| formula | symmetry | case | functional | result |
|---|---|---|---|---|
| trigonal Ga$_6$As$_5$Sb | #156 | point defect In$_{\mathrm{Ga}}$ (site 2 of 6), 1 out of 18 | HSE06 | calculated largest gap near E$_F$ 0.420 eV; calculated electronic gap between occupied and empty levels 0.420 eV |
| monoclinic Sc$_4$GeO$_8$ | #12 | - | vdW-DF3-opt2 | calculated smallest direct gap 3.614 eV |